formula	space group	system	method	remark	result
Sb₂SeSTe	P2/m	2D slab, 3-layer	HSE06@PBE	-	VBM depth below vacuum 5.47 eV
Hf2ZrTiCl12	P-31m	-	r²SCAN+D3(BJ)	-	electronic DOS in a window of about ±0.4 eV centered on the Fermi energy 0.250 states/eV per atom
CoNi2Sn2S2	C2/m	-	SevenNet-l3i5 (machine-learned potential)	-	Hill shear modulus 25.35 GPa; Hill Young's modulus EH 68.05 GPa; maximum zone-centre phonon frequency ω_max of the modelled cell 358.3 cm⁻¹; enthalpy of mixing ΔH_mix from the R3̄m end members Ni₃Sn₂S₂ and Co₃Sn₂S₂ 8.036 meV atom⁻¹; Voigt-Reuss-Hill Poisson ratio ν_VRH 0.342; polycrystalline longitudinal sound velocity 3.915 km/s
HfN	P6₃/mmc	(101̄0) surface plane, 13.6 Å thin film	PET-OMAD-S (machine-learned potential)	-	E_surf 2.04 J m⁻²
Li₄NF	I4₁/a	neutral native fluorine interstitial, supercell size: 24 atoms	HSE06	-	theoretical widest band gap in the vicinity of the Fermi level 2.568 eV; theoretical energy of the lowest unoccupied state relative to the highest occupied state 0.000 eV; total magnetization of the cell 1 Bohr magnetons; maximum atom-resolved spin moment 0.264 Bohr magnetons
corundum-type In₂O₃	-	(0001) surface plane, 4.9 Å thin film	PBE+D3(BJ)	doubtful: it includes the strain energy of another functional's geometry	E_surf 1.39 J m⁻²
ordered In₀.₅Al₀.₅P₀.₅Sb₀.₅	R3m	neutral indium vacancy, supercell size: 28 atoms	B3LYP	doubtful: the step to a band edge, which was taken from another method's bands, may not hold here	theoretical widest band gap in the vicinity of the Fermi level 0.844 eV; theoretical energy of the lowest unoccupied state relative to the highest occupied state 0.477 eV
PtSeTe	P3m1	bromine substituting for tellurium, on 1 of 9 sublattice sites	PET-MAD-S 1.6 (machine-learned potential)	doubtful: it relaxed to a cell whose proportions differ from the given one's by over 8%	substitution energy 0.46 eV
AgGaSn2O6	R3	neutral Sn interstitial, 40-atom cell, from the pure elements	PBEsol	doubtful: it includes the strain energy of another functional's geometry	formation energy 2.65 eV
Y₃ScO₆	R3	calcium substituting for yttrium (site 1 of 3), on 1 of 9 sublattice sites	r2SCAN	-	length of lattice vector a 5.692 angstrom; lattice parameter c 14.79 angstrom; average distance from the dopant site to its 6 nearest neighbors 2.368 angstrom; relative change in mean atomic volume 0.336 %
YbSi	-	thin film exposing the (001) face, approx. thickness 8 Å, Sb instead of the outermost Si	PBE	-	workfunction 3.06 eV
CaCrO₄	I4₁/amd	-	r²SCAN0	-	theoretical widest band gap in the vicinity of the Fermi level 4.596 eV; theoretical energy of the lowest unoccupied state relative to the highest occupied state 4.596 eV